DFT results

formula, symmetry, functional, permittivity at 633 nm (ε1), permittivity at 633 nm (ε2)
ScZn3, Pnma, r2SCAN meta-GGA, -3.6, 24
Ca2RhPt3Si4, P-4m2, r2SCAN meta-GGA, -5.3, 16